Hf4BN3 in Pm-3m was studied in r²SCAN, where its volumetric mass density equals 13.17 g/cc, its signed distance to the hull of all other phases (positive above) equals 0 meV atom⁻¹, its cohesive energy of the solid equals 7.47 eV per atom and its DOS at E_F equals 0.26 per eV per atom.

Pb2WO5 in P21/c was studied in HSE06, with r2SCAN's spin-orbit correction, where its computed energy gap of the photodiode's absorbing layer equals 3.72 eV.

the (001) NaLaScSbO6 surface in P21 was studied in r²SCAN, where its surface energy γ equals 1.35 J m⁻².

BaPbHf2O6 in R3 (temperature: 900, bands: hse06, doping: 19) was studied in Boltzmann transport with scattering in proportion to the density of states (r2SCAN's bands fitted to HSE06's, with spin-orbit coupling), where its Seebeck coefficient at 900 K and an electron concentration of 10¹⁹ cm⁻³ (scattering rate proportional to the DOS) equals -472 μV K⁻¹ and its Seebeck coefficient at 900 K and a hole concentration of 10¹⁹ cm⁻³ (scattering rate proportional to the DOS) equals 573 μV K⁻¹.

Within r2SCAN+rVV10, K2S2O6 in P321 is found to have a total magnetic moment per atom of 0.00 μB/atom.

Li2Zn2W2O9 in P-3c1 was studied in HSE, where its computed smallest direct gap equals 4.30 eV.

zinc blende GaBi (start: HSE06) was studied in G₀W₀@HSE06 with spin-orbit coupling, where its classification margin from one-shot GW equals 1.85 eV and its signed inversion gap at the G0W0 level (negative when bands are inverted) equals -1.85 eV.

Within r²SCAN, the (114) Y3ZrPd12 surface in P4/mmm is found to have a surface energy γ of 1.60 J m⁻².

Cu3TiTe4 in P-43m was studied in r2SCAN, for the best-conducting or the mean polarisation (remark: above a zero of ε1 at 0.81 eV that is too damped to count), where its lowest plasmon energy ħω_p (highest-conductivity or averaged polarization) equals 15.47 eV.

BiScO4 in P2/c was studied in r²SCAN, where its lattice thermal conductivity along the a axis at 300 K from the Boltzmann transport equation with r2SCAN equals 11.58 W/m-K, its b-axis lattice thermal conductivity at 300 K from the Boltzmann transport equation with r2SCAN equals 10.09 W/m-K, its κ_L along c at 300 K (r2SCAN-BTE) equals 12.40 W/m-K, its Λ_50 at 300 K (phonon BTE, r2SCAN) equals 83.0 nm, its κ_L (avg., isotopically pure, 300 K, r2SCAN-BTE) equals 11.37 W/m-K and its relative weight of four-phonon processes in the scattering of heat-conducting phonons at 300 K (r2SCAN Boltzmann transport) equals 2.8 %.

Within Boltzmann equation in PET-MAD, on a structure that the potential relaxed and DFT didn't, MgGeAs2 in I-42d (temperature: 300) is found to have a mean LTC at 300 K (phonon Boltzmann equation, machine-learned force field) of 16.58 W/m-K, a largest principal value of the lattice thermal conductivity tensor at 300 K (machine learning interatomic potential, phonon BTE) of 17.07 W/m-K, a LTC in the most thermally resistive direction at 300 K from the phonon Boltzmann equation with MLIP force constants of 16.34 W/m-K, a κ_L,max/κ_L,min at 300 K (MLIP, BTE) of 1.04, a mean phonon thermal conductivity κ_ph at 300 K for isotopically pure material (Boltzmann transport, machine-learned force field) of 16.97 W/m-K and an avg. phonon linewidth/frequency (300 K, BTE, ML potential) of 0.60 %.

Within r²SCAN, the (001) SrTi4O9 surface in Pmmn is found to have a surface energy γ of 0.72 J m⁻².

Sn5O6 in P21/c was studied in G₀W₀@r2SCAN, where its electron energy at the onset of rapid impact ionization from G0W0 equals 5.3 eV, its one-shot GW band gap adopted for the impact-ionization rate calculation equals 2.63 eV, its onset energy of fast impact ionization for holes (G0W0) equals 5.9 eV and its hot-electron lifetime 15 eV above the conduction band edge (G0W0) equals 0.68 fs.

Within r2SCAN+U+rVV10, Mg2MnF6 in P42/mnm is found to have a ΔE_f of -3.54 eV per atom.

Within r2SCAN+rVV10, the (001) HfZr2N4 surface in Cmcm is found to have a surface energy γ of 1.63 J m⁻².

CaGd2Te4 in P2/m was studied in Boltzmann equation in r2SCAN+rVV10 (remark: without scattering by spins), where its max/min LTC anisotropy at 300 K (DFT-r2SCAN + BTE) equals 2.07, its r2SCAN BTE phonon thermal conductivity κ_ph in the direction of poorest heat conduction at 300 K equals 1.95 W/m-K and its direction-averaged lattice thermal conductivity κ_L at 300 K from dispersion-corrected r2SCAN equals 3.09 W/m-K.